Calculated properties

Pt2GaSi (001) [P21/m], 18.7 Å film by WC → electron work function 4.02 eV